PET-MAD, by classical dynamics gives Ba3 F14 Ni2 [C2/m, No. 12] (element: F, temperature: 800, vacancies: 0) (remark: an upper limit) a log₁₀ of the fluorine tracer diffusion coefficient D* (or its upper limit) in the pristine crystal at 800 K, from MD with a universal interatomic potential of -8.04 cm²/s and a universal-MLIP MD log₁₀(σ) for F ion conduction in the defect-free lattice at T = 800 K (value or upper bound) of -2.99 S/cm.